Computed values

formula	symmetry	system	functional	remark	result
CuPt-ordered InGaP2	-	P interstitial (P_i)	hybrid DFT (HSE06)	-	(+1/0) charge transition level above the VBM 0.69 eV; (+1/0) charge transition level below the CBM 0.79 eV; (0/-1) charge transition level above the VBM 1.10 eV; (0/-1) charge transition level below the CBM 0.38 eV
tetragonal Ba1 O5 Pt1 Sm2(0 0 1) surface	P4/mbm	terminated by half a plane of O over Sm2O, from the bulk band edges	hybrid DFT (HSE06)	4f levels left out	EA 2.4 eV